Computed values

When thermal ALD of CuAl on Al/Cu-terminated η2-CuAl(001) (axes b < c < a) from [Cu(Me-amd)]2, then Al(C2H5)3 (doses: 10 Pa for 2 s then 100 Pa for 10 s, with 5 s purges, Me-amd: N,N'-dimethylacetamidinate) is calculated with a mean-field microkinetic model on r2SCAN+rVV10//rev-vdW-DF2 (worse than guessing on published processes) (remark: this model missed its lab check; growth from the precursor alone may be false; the precursor already loosens a ligand as it lands; the model has no sink for the precursor's carbon, so any that stays limits growth; growth, off the film's composition, with solid C favoured; the co-reactant alone keeps depositing its own metal), the net Al growth per cycle at 200 °C is 0.67 atoms/nm² and the net Cu growth per cycle at 200 °C is 5.0 atoms/nm².
When thermal ALD of ZrAl3 on Al-terminated D023-ZrAl3(110) from Zr(CH3O)(MeCp)2(CH3), then Al(CH3)2Cl, then H2 (doses: 10 Pa for 2 s then 100 Pa for 10 s then 100 Pa for 10 s, with 5 s purges) is calculated with a mean-field microkinetic model on rev-vdW-DF2 (worse than guessing on published processes) (remark: this model missed its lab check; the model has no sink for the precursor's carbon, so any that stays limits growth; no growth of ZrAl3, with solid C favoured; that may be false, as this functional puts deposition too far uphill), the net Al growth per cycle at 300 °C is -0.0050 atoms/nm² and the net Zr growth per cycle at 300 °C is 0.00 atoms/nm².
When thermal ALD of CuAl2 on Al/Cu-terminated θ-CuAl2(101) from Cu(dmap)2, then AlI3, then H2 (doses: 10 Pa for 2 s then 100 Pa for 10 s then 100 Pa for 10 s, with 5 s purges, dmap: 1-dimethylamino-2-propoxide) is calculated with a mean-field microkinetic model on RPBE//rev-vdW-DF2 (worse than guessing on published processes) (remark: this model missed its lab check; the precursor already loosens a ligand as it lands; the model has no sink for the precursor's carbon, so any that stays limits growth; saturation is unsure, as dense layers rebuild the surface; etching; that may be false, as this functional puts deposition too far uphill; the amount may depend on the film's assumed reach; etching may be this functional's error), the net Al growth per cycle at 400 °C is -10 atoms/nm² and the net Cu growth per cycle at 400 °C is -5.0 atoms/nm².
We ran a mean-field microkinetic model on r2SCAN+rVV10//rev-vdW-DF2 (worse than guessing on published processes) on thermal ALD of NiAl on Al/Ni-terminated NiAl(110) from Ni(iPr-amd)2, then AlCl3, then H2 (doses: 10 Pa for 2 s then 100 Pa for 10 s then 100 Pa for 10 s, with 5 s purges, iPr-amd: N,N'-diisopropylacetamidinate) (remark: this model missed its lab check; the precursor already loosens a ligand as it lands; the model has no sink for the precursor's carbon, so any that stays limits growth; no growth of NiAl, with solid AlN favoured; that may be false, as this functional puts deposition too far uphill) and found that its net Al growth per cycle at 100 °C is 0.00 atoms/nm², its net Ni growth per cycle at 100 °C is 0.00 atoms/nm², its net Al growth per cycle at 200 °C is 0.00 atoms/nm² and its net Ni growth per cycle at 200 °C is 0.066 atoms/nm².
We ran a mean-field microkinetic model on optB88-vdW//rev-vdW-DF2 (worse than guessing on published processes) on thermal ALD of Ni2Al3 on Al-terminated Ni2Al3(10-11) from Ni(Me-amd)2, then Al(N(CH3)2)3, then H2 (doses: 10 Pa for 2 s then 100 Pa for 10 s then 100 Pa for 10 s, with 5 s purges, Me-amd: N,N'-dimethylacetamidinate) (remark: this model missed its lab check; growth from the precursor alone may be false; the precursor already loosens a ligand as it lands; the model has no sink for the precursor's carbon, so any that stays limits growth; saturation is unsure, as dense layers rebuild the surface; no growth of Ni2Al3, with solid C favoured; that may be false, as this functional puts deposition too far uphill) and found that its net Al growth per cycle at 100 °C is 0.00 atoms/nm², its net Ni growth per cycle at 100 °C is 0.00 atoms/nm², its net Al growth per cycle at 200 °C is 0.00 atoms/nm² and its net Ni growth per cycle at 200 °C is 0.00 atoms/nm².